Simulation summary

Ca2Fe2C3 (space group C2/m, monoclinic) by DFT-r2SCAN → interband ε2 (0.5 eV) 16, interband ε2 (0.75 eV) 22, interband ε2 (1 eV) 16, interband ε2 (1.25 eV) 13, interband ε2 (1.5 eV) 14, interband ε2 (2 eV) 20
Ba3Pd9SbP2 (space group P-3m1, trigonal) by DFT-r2SCAN → interband ε2 (0.5 eV) 30, interband ε2 (0.75 eV) 26, interband ε2 (1 eV) 25, interband ε2 (1.25 eV) 18, interband ε2 (1.5 eV) 16, interband ε2 (2 eV) 8.7
SrAsP2 (space group C2/m) by DFT-r2SCAN → interband ε2 (3 eV) 10, interband ε2 (5 eV) 10
Ti3WC4 (space group R-3m, rhombohedral) by DFT-r2SCAN → interband ε2 (0.5 eV) 39, interband ε2 (0.75 eV) 75, interband ε2 (1 eV) 34, interband ε2 (1.25 eV) 17, interband ε2 (1.5 eV) 13, interband ε2 (2 eV) 12
Mg3Ni2In4 (space group C2/m, monoclinic) by DFT-r2SCAN → interband ε2 (3 eV) 14, interband ε2 (5 eV) 3.6
CoNiAl2 (space group P4/mmm, tetragonal) by DFT-r2SCAN → interband ε2 (3 eV) 12, interband ε2 (5 eV) 9.4
Ti2CuSn (space group P4/mmm, tetragonal) by DFT-r2SCAN → interband ε2 (0.5 eV) 25, interband ε2 (0.75 eV) 35, interband ε2 (1 eV) 36, interband ε2 (1.25 eV) 31, interband ε2 (1.5 eV) 23, interband ε2 (2 eV) 18
TaVWMo (space group F-43m, cubic) by DFT-r2SCAN → interband ε2 (3 eV) 22, interband ε2 (5 eV) 15